adsorbate-free (111) surface of CoSi₂ with Si/Co/Si as its top three atomic layers, surface Co atom (bonded to 7 Si, and to Al of the adsorbate; 0.6 Å below the adsorbate-free surface's top heavy atom; one of 2 alike) beside reacted AlHMe2 (split into CH3Al (on Co and Si), H (on Co and Si) and CH3 (on Si)), adsorbate coverage of 0.91 per nm² by r2SCAN ΔSCF on r2SCAN+rVV10 geometries (remark: its lab check passed, but had no case like this; other products may be lower) => Co 2p3/2 BE shift from the substrate signal -0.27 eV, initial-state contribution to the Co 2p3/2 core-level shift relative to the substrate peak -0.15 eV, Co 2p3/2 XPS shift due to final-state effects, measured from the substrate's own peak -0.12 eV
bare Co(0001), surface Co atom (bonded to 9 Co, and to Mo of the adsorbate; level with the adsorbate-free surface's top heavy atom) beside reacted MoO2Cl2 (split into ClMoO2 (on Co) and Cl (on Co)), coverage 1.19 per nm² by PBEsol ΔSCF on r2SCAN+rVV10 geometries (remark: its lab check passed, but had no case like this; other products may be lower; about the mean of a spin-split line) => Co 2p3/2 BE shift from the substrate signal 0.09 eV